cubic W (Pm$\bar{3}$n), Cl bound to a monovacancy, most stable of the nonequivalent W vacancy sites, Cl neighboring 8 W
functional: r2SCAN+rVV10 on rescaled r2SCAN geometries
remark: not checked against measurements
ZPE-uncorrected E$_{bind}$(Cl_i–vacancy) with attraction taken as positive: 5.71 eV
vacancy trap binding energy for the chlorine interstitial (attraction positive, r2SCAN ZPVE included): 5.75 eV

cubic Fe (Im$\bar{3}$m), Cl bound to a monovacancy, ferromagnetic, Cl with 14 Fe neighbors
functional: PBEsol on rescaled RPBE geometries
remark: not checked against measurements; the small cell strains the interstitial, raising its energy
ZPE-uncorrected E$_{bind}$(Cl_i–vacancy) with attraction taken as positive: 4.75 eV
vacancy trapping energy of interstitial chlorine (ZPE from RPBE, positive if trapping is favorable): 4.81 eV